formula	space group	case	method	remark	shortest wavelength with anomalous dispersion in a waveguide [nm]
tetragonal Ag<sub>2</sub>MgSnTe<sub>4</sub>	I-42m	-	MPB, on r²SCAN with the gap of HSE06	-	1754
tetragonal ZrOTe	P4/nmm	-	MPB, on r²SCAN with the gap of HSE06	the shortest wavelength that was tried	1016
Cu3TaTe4	P-43m	-	MPB, on r²SCAN with the gap of HSE06	-	831
Sr5Mo2N7	P-1	-	MPB, on r²SCAN with the gap of HSE06	-	846
orthorhombic BaAg<sub>2</sub>Te<sub>2</sub>	Pnma	gap: G0W0	MPB, on r²SCAN with the gap of G0W0 from r²SCAN	-	949
orthorhombic Ca<sub>2</sub>Al<sub>2</sub>Sn<sub>2</sub>O<sub>9</sub>	Pbcn	-	MPB, on r²SCAN with the gap of HSE06	-	622
monoclinic PbTi<sub>2</sub>O<sub>6</sub>	C2/m	-	MPB, on r²SCAN with the gap of HSE06	-	771
stannite-type Cu<sub>2</sub>ZnSiTe<sub>4</sub>	-	-	MPB, on r²SCAN with the gap of HSE06	the shortest wavelength that was tried	1347
CaLaAlO4	I4mm	-	MPB, on r²SCAN with the gap of HSE06	-	553
thortveitite (Sc2Si2O7)	C2/m	-	MPB, on r²SCAN with the gap of HSE06	-	592
CaNb2O4	Pbcm	gap: G0W0	MPB, on r²SCAN with the gap of G0W0 from r²SCAN	-	774
SrSnTeO6	P312	-	MPB, on r²SCAN with the gap of HSE06	-	635
wurtzite-stannite copper zinc silicon sulfide	-	-	MPB, on r²SCAN+rVV10 with the gap of HSE06	-	662
NaZn2GaTe4	I-42m	-	MPB, on r²SCAN with the gap of HSE06	-	937
ScInTe3	R3m	-	MPB, on r²SCAN with the gap of HSE06	the shortest wavelength that was tried	1108
rutile tin dioxide	P4<sub>2</sub>/mnm	-	MPB, on r²SCAN with the gap of HSE06	-	601
rhombohedral Sr<sub>5</sub>ZrTi<sub>4</sub>O<sub>15</sub>	R-3m	-	MPB, on r²SCAN with the gap of HSE06	-	680
ZnIn2Te4	I-4	-	MPB, on r²SCAN+rVV10 with the gap of HSE06	-	922
orthorhombic Mg<sub>3</sub>Zr<sub>2</sub>O<sub>7</sub>	Cmcm	-	MPB, on r²SCAN with the gap of HSE06	-	635
orthorhombic AgAsS<sub>2</sub>	Pnma	-	MPB, on r²SCAN with the gap of HSE06	-	776
orthorhombic Ca<sub>2</sub>CdAs<sub>2</sub>	Cmc2<sub>1</sub>	-	MPB, on r²SCAN with the gap of HSE06	-	938
Bi3MoO7	C2	-	MPB, on r²SCAN with the gap of HSE06	-	1067
SrGaTaO5	C2/c	-	MPB, on r²SCAN with the gap of HSE06	-	652
cubic Cd<sub>4</sub>Te<sub>3</sub>Se	P-43m	-	MPB, on r²SCAN+rVV10 with the gap of HSE06	-	1148